Calculated properties

| Compound | Symmetry | Method | Result |
|---|---|---|---|
| IrPtAl2 | P4/mmm, tetragonal | DFT-PBEsol | cell volume per atom 13.9 Å^3/atom |
| YIn2GaO6 | R3, rhombohedral | DFT-PBE | lattice parameter a 5.498 Å; unit cell dimension c 14.55 Å; density ρ 6.331 g/cc; average nearest-neighbor distance 2.084 Å; minimum first-shell coordination distance d_min of Ga 1.980 Å; first-shell Ga bond distance (max.) 2.131 Å |